DFT results

[TM] Cu4InLa3O8 (space group R-3m) (remark: doubtful: it includes the strain energy of another functional's geometry): ΔE_mix vs. R-3m LaCuO2 and R-3m InCuO2 = 48.13 meV per atom